* monoclinic HfO2, Sc_Hf–Ti_Hf complex, charge 0, spin 1/2, about C1 symmetry, nucleus: Sc with 7 O at 2.12 to 2.32 Å, part of the defect, 2.19 Å from the atom with the most spin: PBEsol on HSE06 geometries (remark: a lower, rearranged state exists) spin density integrated over the atom's Voronoi cell -0.008 electrons
* the reaction CH3OH* + Cl* → CH3O* + HCl* on Mo(110) precovered with 8.9 Cl per nm², 1.12 nm² cell: harmonic transition-state theory on rev-vdW-DF2 (remark: this method missed its lab check on clean surfaces' barriers; the saddle has no imaginary mode on a rigid slab) base-10 logarithm of the per-site forward rate constant in s⁻¹ at 200 °C and unit coverages 3.2, base-10 logarithm of the per-site forward rate constant in s⁻¹ at 300 °C and unit coverages 4.3, base-10 logarithm of the per-site forward rate constant in s⁻¹ at 400 °C and unit coverages 5.0
* amorphous In-Ga-Zn oxide (In:Ga:Zn = 1:3:6), O atom (of a hydroxyl; neighbours Zn at 1.98 Å (which has 4 O), Zn at 2.15 Å (5 O), In at 2.33 Å (6 O); H at 0.983 Å; 0.98 Å from the defect) at interstitial H (charge +1; as a hydroxyl; nearest metals Zn at 2.4 Å, Zn at 2.4 Å, Zn at 2.5 Å, In at 2.8 Å and Ga at 2.8 Å), 1 eV broadening, energy scale calibrated to ZnO's measured peak: LAK with a full core hole on r²SCAN geometries (remark: such values missed their lab check; a learned potential made the glass; includes a lasting rearrangement of the glass) O K-edge absorption threshold (taken at a cross-section of 0.25 Mb) 533.72 eV, O K-edge XAS centroid (528–548 eV) 539.23 eV, location of the 1st of 2 maxima in the O K-edge absorption cross-section 536.4 eV, photon energy of O K-edge absorption peak 2 of 2 539.2 eV
* Ge(110) with a monolayer of H (one on each outermost Ge atom), etch step (*Ge)(*GeH)2Ge• + CCl4(g) → (*Ge)(*GeH)2GeCl + CCl3(g) (the dangling bond taking Cl from CCl4), 1.36 nm² cell: r²SCAN+rVV10 ZPE correction to the activation energy from the adsorbed state -0.01 eV, vibrational zero-point correction to the saddle-point energy relative to the infinitely separated reactants -0.01 eV, ΔZPE_ads (before reaction) 0 eV, vibrational zero-point energy of the separated products relative to that of the separated reactants -0.02 eV
* A-type La2O3, Hf_La–N_O complex, charge -2, at a 4-fold site of O, C1 but nearly Cs symmetry, local vibrational mode: the highest of 2, mainly a stretch of Hf-N: PBEsol at r²SCAN's lattice (remark: its lab check passed, but had no case like this) harmonic wavenumber ν̃ 666 cm⁻¹
* indium gallium oxide (amorphous, 1 In per 5 Ga), O atom (neighbours Ga at 1.83 Å (which has 4 O), Ga at 1.90 Å (5 O), In at 2.11 Å (6 O)), defect-free, quenched sample 5, 1 eV broadening, energy scale calibrated to ZnO's measured peak: LAK with a full core hole on r²SCAN geometries (remark: not checked against measurements; a learned potential made the glass) O K-edge absorption cross section at the 1st of 4 peaks 0.95 Mb, O K-edge XANES peak height (absolute cross section, 2nd of 4 peaks) 0.82 Mb, O K-edge absorption cross section at the 3rd of 4 peaks 0.83 Mb, O K-edge absorption cross section at the 4th of 4 peaks 0.48 Mb
* the reaction CH3Br* → CH3* + Br* on Mo/N-terminated β-Mo2N(001): optB88-vdW//rev-vdW-DF2 (remark: the same calculation in rev-vdW-DF2 missed its lab check; a structure isn't fully relaxed) energy barrier for the surface reaction from the adsorbed initial state 0.30 eV, Ea,app (from the gas-phase reactant) -0.60 eV
* MoSi2 (space group I4/mmm), Cr diffusing by the vacancy mechanism, on Mo's site, paired with a vacancy of Mo: optB86b-vdW on r²SCAN geometries (remark: the same calculation in r2SCAN missed its lab check; may not be converged with the cell's size; an upper bound) Ea for diffusion at constant cv 5.88 eV
* indium zinc oxide (amorphous, 2 In per 1 Zn), O atom (neighbours In at 2.10 Å (which has 5 O), In at 2.12 Å (4 O), Zn at 2.18 Å (4 O), In at 2.27 Å (5 O); 2.89 Å from the defect) at an O vacancy (charge 0; the missing O was bonded to 3 In and 1 Zn; nearest metals In at 1.2 Å, In at 2.2 Å, In at 2.4 Å, Zn at 2.6 Å and In at 3.6 Å), 1 eV broadening, energy scale calibrated to ZnO's measured peak: r²SCAN with half a core hole (remark: such values missed their lab check; a learned potential made the glass; it may ionize in a larger cell) O K-edge absorption threshold (taken at a cross-section of 0.25 Mb) 531.21 eV, O K-edge XAS centroid (528–548 eV) 537.96 eV, location of the 1st of 4 maxima in the O K-edge absorption cross-section 533.2 eV, photon energy of O K-edge absorption peak 2 of 4 535.7 eV, O K-edge absorption peak energy (3rd of 4 peaks) 538.2 eV, O K-edge XAS peak position (4th of 4 peaks) 545.8 eV
* Si vacancy with added 3 H near the interface of nitrided SiO2 on 4H-SiC(11-20), 2.2 Å into the 4H-SiC from interface 1: HISS (remark: one site in one model; the defect moves or rebonds away from this site; includes a wider rearrangement of the stack; its depth differs with its charge; not checked against measurements) Eb relative to 3 free H atoms (positive if bound), at fixed charge q = +2 8.59 eV
* bare Al(111), Cl atom (in Cl4Ta; bonded to Ta, and to Al of the surface; one of 2 alike) of the adsorbed product of the step TaCl5 → TaCl4* + Cl*, coverage 0.91 per nm²: RPBE ΔSCF on r²SCAN+rVV10 geometries (remark: its lab check passed, but had no case like this; the product may have lower forms) EB(Cl 2p3/2) (EF = 0, calibrated to one experimental line) 199.11 eV
* Be/Zr co-substituted wurtzite GaN with cation-site fractions of 4.17% Be and 4.17% Zr, stress-free, one quasi-random Ga44Be2Zr2N48 cell: r²SCAN (remark: not checked against measurements) electromechanical coupling coefficient k_t² 1.7 %